Computed values

* AsFeP (space group #31): r²SCAN average Fe Bader charge 0.33 e, average As Bader charge -0.09 e, average P Bader charge -0.24 e
* MgPd9V2 (space group #123): r²SCAN average Mg Bader charge 1.61 e, average V Bader charge 1.29 e, average Pd Bader charge -0.47 e
* kesterite copper magnesium tin selenide: r²SCAN average Cu Bader charge 0.43 e, average Mg Bader charge 1.64 e, average Sn Bader charge 1.22 e, average Se Bader charge -0.93 e
* Ag5Ba2Sn3 (space group #72): r²SCAN average Ba Bader charge 1.30 e, average Ag Bader charge -0.41 e, average Sn Bader charge -0.19 e
* Ag2Cr2PdS6 (space group #12): r²SCAN average Ag Bader charge 0.41 e, average Pd Bader charge 0.61 e, average Cr Bader charge 1.41 e, average S Bader charge -0.71 e
* Cu2NiZn9 (space group #2): r²SCAN average Ni Bader charge -0.33 e, average Cu Bader charge -0.18 e, average Zn Bader charge 0.08 e
* Ag3Cl2F6Tl (space group #12): r²SCAN average Tl Bader charge 1.91 e, average Ag Bader charge 1.00 e, average Cl Bader charge -0.38 e, average F Bader charge -0.69 e
* IrLa2Ni (space group #11): r²SCAN average La Bader charge 1.29 e, average Ni Bader charge -0.89 e, average Ir Bader charge -1.69 e